First-principles data

1. La<sub>3</sub>Pd<sub>2</sub>CuAl<sub>3</sub> intermetallic [P-62m], (10-10) slab, thickness t = 18.8 Å: SOGGA (remark: doubtful: it includes the strain energy of another functional's geometry) surface energy 1.3 J/m2
2. vanadium aluminum germanide V<sub>6</sub>AlGe [Pm-3]: r2SCAN N(E) within ~0.4 eV of E<sub>F</sub> 1.195 states/eV per atom, electron spin polarization in an energy window around E<sub>F</sub> -16.55 %, max. atomic spin moment m<sub>s</sub> 0.308 μB
3. Co3Cu [P4/mmm], (110) surface, 8.7 Å film: HSE06 (remark: doubtful: the cells may be in different spin or electronic states, so their differences needn't come from the stated change) electron work function 4.1 eV
4. Cs2Li2CdHgSe4 [C222]: HSE12s directional harmonic mean hole mass ⟨1/m<sub>h</sub>*⟩⁻¹ 0.543 m₀